At the HSE06-D3(BJ)//r2SCAN+rVV10 level, the etch step (*Ge)2(*GeH)Ge(OCH3) + H2O(g) → (*Ge)2Ge(OCH3)(OH) + *GeH2 (H2O breaking the Ge-Ge dimer bond) on Ge(100)-(2×1), with one H on each dimer atom (1.28 nm² cell) (remark: r2SCAN+rVV10 missed its lab check on barriers) shows an activation barrier (from the adsorbed state) of 1.33 eV, a transition-state energy (relative to the separated reactants) of 0.95 eV and a reverse barrier of 1.02 eV. At the HSE06-D3(BJ)//r2SCAN+rVV10 with a ωB97M-V cluster correction level, the etch step (*O)SiF3 + HF(g) → *OH + SiF4(g) (HF breaking the last Si-O back bond; once the site has reacted with 2 HF) on α-quartz SiO2(10-10) surface with 7.6 vicinal Si-OH groups per nm² (cell area 1.31 nm²) (remark: r2SCAN+rVV10 missed its lab check on barriers) shows an activation barrier (from the adsorbed state) of 1.36 eV, a transition-state energy (relative to the separated reactants) of 0.79 eV and a reverse barrier (from the adsorbed products) of 1.31 eV. According to RPBE//r2SCAN+rVV10, the etch step (*N)2SiF2 + CF4(g) → (*N)SiF3 + *N(CF3) (CF4 breaking the Si-N back bond; once the site has reacted with 1 HF; the site also has a dative bond to *NH2) on β-phase Si3N4 (0001) surface functionalized with fluorine at 6.0 atoms/nm² and NH at 6.0 groups/nm² (cell area 1.50 nm²) (remark: r2SCAN+rVV10 missed its lab check on barriers) has an activation barrier (from the adsorbed state) of 3.63 eV, a transition-state energy (relative to the separated reactants) of 3.81 eV, a reverse barrier of 2.23 eV and an overall barrier (largest rise from any state to a later one) of 3.81 eV. According to rev-vdW-DF2//r2SCAN+rVV10, the etch step (*Si)2(*SiI)SiI + H2O(g) → (*Si)2(*SiI)Si(OH) + HI(g) (H2O replacing I) on Si(100)-(2×1), with one I on each dimer atom (1.18 nm² cell) (remark: r2SCAN+rVV10 missed its lab check on barriers; a higher saddle may lie on the way; includes the strain of a crowded layer) has an activation barrier (from the adsorbed state) of 0.86 eV, a transition-state energy (relative to the separated reactants) of 0.70 eV, a reverse barrier (from the adsorbed products) of 0.98 eV and an overall barrier (largest rise from any state to a later one, desorption included) of 0.86 eV. According to HSE06-D3(BJ)//r2SCAN+rVV10, the reaction O-Al(iBu)2* + H2O → O-Al(iBu)(OH)* + isobutane (co-reactant's ligand exchange; following O-H* + Al(iBu)3 → O-Al(iBu)2* + isobutane; the grafted Al is bonded to one O and one OH of the surface) on hydroxylated α-Al2O3(0001), with 15.3 bridging OH per nm² (cell area 1.37 nm²) (remark: r2SCAN+rVV10 missed its lab check on barriers) has an activation barrier (from the adsorbed state) of 0.91 eV, a transition-state energy (relative to the separated reactants) of 0.23 eV and a reverse barrier (from the adsorbed products) of 2.30 eV. According to HSE06-D3(BJ)//r2SCAN+rVV10, the ligand transfer F* + SiBr4 → Br* + SiFBr3, which hands Br to a top Hf atom (originally bonded to 6 F) on HfF4(100) slab (1.52 nm² supercell) (remark: r2SCAN+rVV10 missed its lab check on barriers) has an activation barrier (from the adsorbed state) of 0.85 eV, a transition-state energy (relative to the separated reactants) of 0.23 eV and a reverse barrier (from the adsorbed products) of 0.94 eV.